{"compound": "BiSb3Te6", "system": "freestanding sheet", "method": "GGA-PBEsol", "ionization potential [eV]": 5.1}
{"compound": "Li3Ga2AlS3O3", "space_group": "P1, no. 1", "method": "GGA-PBEsol", "remark": "doubtful: the cell and its end members may not have kept one structure", "energy of mixing from Li3Ga2AlO6 and Li3Ga2AlS6 in the C2/m structure [meV/atom]": 85.41}